First-principles data

| crystal | symmetry | system | theory | result |
|---|---|---|---|---|
| InAl2Ga3Te3Se3 | Cm | - | HSE06+D3(BJ) | computed VBM–CBM gap 1.76 eV |
| CsCaInBr6 | P312 | K replacing Cs (K_Cs), 1 in 6 | optB88-vdW | computed largest eigenvalue gap in the neighborhood of the Fermi level 2.767 eV; computed electronic gap between occupied and empty levels 2.767 eV |